| compound | system | functional | remark | log10 of the site-normalised net rate (s⁻¹) at 150 °C, parallel reactions not considered | log10 of the site-normalised net rate (s⁻¹) at 250 °C, parallel reactions not considered | log10 of the site-normalised net rate (s⁻¹) at 350 °C, parallel reactions not considered |
|---|---|---|---|---|---|---|
| a-HfO2 with an OH site density of 6.7 sites/nm² | reaction O-H* + Hf(NEtMe)4 → O-Hf(NEtMe)3* + HNEtMe (Hf(NEtMe)4 = tetrakis(ethylmethylamido)hafnium) at a full inhibitor layer of ethanol (bound by EtOH + OH* → C2H5O* + H2O; 5.9 per nm²), 1.19 nm² surface unit cell, gas-phase pressure of 10 Pa | transition-state theory on r2SCAN+rVV10 | not checked against measurements; a lower path may exist; crowded by its periodic images; from a constrained structure, not a true saddle; one patch of a glass that a learned potential made; the final products' energy is unknown; with estimated vibrations | -58.3 | -48.5 | -41.9 |
| a-SiO2 with an OH site density of 4.1 sites/nm² | reaction OH* + Si(OH)(OtBu)3 → C12H27O4Si* + H2O (Si(OH)(OtBu)3 = tris(tert-butoxy)(hydroxy)silane) at a full inhibitor layer of (dimethylamino)trimethylsilane (bound by SiMe3(NMe2) + H* → SiC3H9* + C2H7N; 2.8 per nm²), less one molecule per cell,, 1.45 nm² surface unit cell, gas-phase pressure of 10 Pa | transition-state theory on optB88-vdW//r2SCAN+rVV10 | not checked against measurements; one patch of a glass that a learned potential made; the slab has a lower form; with estimated vibrations | -6.4 | -5.8 | -5.4 |